Computed values

Q: What does HSE06+SOC give for Zn0.5Cd0.5Se/Zn0.4375Cd0.1875Mg0.375S on Zn0.75Cd0.25Se(001)?
A: The electron barrier from the first layer into the second is 0.584 eV, the hole barrier from the first layer into the second is 0.840 eV, the calculated first layer's gap is 1.73 eV and the calculated second layer's gap is 3.16 eV.

Q: What does a dielectric-dependent hybrid+SOC give for SrSnO3/YScO3 on YScO3(001) (remark: this method failed a lab check: barrier for electrons)?
A: The electron barrier from the first layer into the second is 3.03 eV.

Task: estimate the HSE06+SOC result for the interface of GaP$_{1-x}$Sb$_x$ (x = 0.75) with In$_{0.875}$Al$_{0.125}$P$_{0.8125}$Sb$_{0.1875}$ on a (001) InP substrate.
Answer: electron barrier from the first layer into the second -0.386 eV, hole barrier from the first layer into the second 0.642 eV, calculated first layer's gap 0.858 eV and calculated second layer's gap 1.11 eV

Task: estimate the HSE06+SOC result for the interface of In$_x$Al$_{1-x}$As (x = 0.125) with In$_x$Ga$_{1-x}$P (x = 0.6875) on a (001) In$_{0.875}$Al$_{0.125}$P substrate.
Answer: electron barrier from the first layer into the second -0.325 eV, hole barrier from the first layer into the second 0.00521 eV, calculated first layer's gap 1.77 eV and calculated second layer's gap 1.45 eV

Task: estimate the HSE06+SOC result for GaAs0.75P0.25/Al0.1875Ga0.8125As0.8125P0.1875 on GaAs(001).
Answer: electron barrier from the first layer into the second 0.0802 eV, hole barrier from the first layer into the second 0.0976 eV, calculated first layer's gap 1.51 eV and calculated second layer's gap 1.68 eV

Q: What does a dielectric-dependent hybrid+SOC give for the interface of β-AlGaO$_3$ with β-(Al$_x$Ga$_{1-x}$)$_2$O$_3$ (x = 0.25) on a (010) β-AlGaO$_3$ substrate?
A: The electron barrier from the first layer into the second is -0.645 eV, the calculated first layer's gap is 6.41 eV and the calculated second layer's gap is 5.67 eV.

Task: estimate the HSE06+SOC result for the interface of InAs with In$_x$Al$_{1-x}$Sb (x = 0.25) on a (001) Al$_{0.8125}$Ga$_{0.1875}$Sb substrate.
Answer: electron barrier from the first layer into the second 1.45 eV, hole barrier from the first layer into the second -0.312 eV, calculated first layer's gap 0.193 eV and calculated second layer's gap 1.33 eV

Q: What does HSE06+SOC give for the interface of Al$_x$Ga$_{1-x}$Sb (x = 0.6875) with In$_x$Al$_{1-x}$Sb (x = 0.375) on a (001) Al$_{0.8125}$Ga$_{0.1875}$Sb substrate?
A: The electron barrier from the first layer into the second is 0.00599 eV, the hole barrier from the first layer into the second is -0.129 eV, the calculated first layer's gap is 1.36 eV and the calculated second layer's gap is 1.24 eV.